First-principles data

Calculations on (diisopropylamino)silane adsorbed on a full inhibitor layer of butanethiol (bound by BuSH → C4H9S* + ½ H2; 5.9 per nm²) on clean molybdenum (110) surface (1.54 nm² surface unit cell) with r²SCAN+rVV10 yield a closest Si···H contact, Si of the molecule to H of an inhibitor of 2.94 Å, a height of the precursor Si atom above the topmost heavy atom of the undisturbed layer of 3.1 Å and a net molecular charge in the adsorbed state (Bader partitioning) of 0.01 e.

Calculations on SiH2I2 adsorbed on a full inhibitor layer of aniline (bound by aniline → C6H6N* + ½ H2; 5.4 per nm²), less one molecule per cell, on clean copper (111) surface (1.48 nm² surface unit cell) with r²SCAN+rVV10 yield a closest Si···H contact, Si of the molecule to H of an inhibitor of 3.00 Å, a height of the precursor Si atom above the topmost heavy atom of the undisturbed layer of 2.3 Å and a net molecular charge in the adsorbed state (Bader partitioning) of 0.00 e.